When Se-site As (site 2 of 4) in In$_{5}$Ga$_{3}$Te$_{4}$Se$_{4}$ (P3m1) (on 1 of 12 sublattice sites) is calculated with rVV10 (remark: doubtful), the net spin moment of the cell is 0.333 μB and the largest spin moment on one atom is 0.058 μB.